Simulation summary

LDA run on Tl2SnF2Br4 [C2/m] (remark: doubtful) finished: harmonic mean of the directional hole effective masses = 1.238 m_e
r2SCAN+D3(BJ) run on ThOHCl [R-3m], atomically thin sheet, N = 3 layers finished: harmonic mean of the directional hole effective masses = 3.047 m_e
optPBE-vdW run on BaCa2MgSn2O8 [P-3] (remark: doubtful) finished: harmonic mean of the directional hole effective masses = 2.194 m_e
PBEsol run on Sn2PbTeO4Br2 [Amm2] finished: harmonic mean of the directional hole effective masses = 1.118 m_e, modulus of rigidity (Hill average) = 25.88 GPa, Hill Young's modulus E_H = 66.32 GPa, ω_max(Γ) of the simulation cell = 549.8 cm^-1, polycrystalline Poisson's ratio ν (Hill average) = 0.281, speed of sound (longitudinal, polycrystalline) = 3.512 km/s
HSE06 run on Cs2SnCl4Br2 [I4/mmm] (remark: doubtful) finished: harmonic mean of the directional hole effective masses = 1.662 m_e
r2SCAN+rVV10 run on Cd3HgGe2Te8 [C2] (remark: doubtful) finished: harmonic mean of the directional hole effective masses = 0.277 m_e
r²SCAN run on Ba6SbAsCl2Br4 [I4/mmm] finished: harmonic mean of the directional hole effective masses = 0.354 m_e, ΔE_mix vs. P4/mmm Ba3AsClBr2 and P4/mmm Ba3SbClBr2 = -2.519 meV atom⁻¹
PBEsol run on RbCdInI5Br [P1] (remark: doubtful) finished: harmonic mean of the directional hole effective masses = 1.191 m_e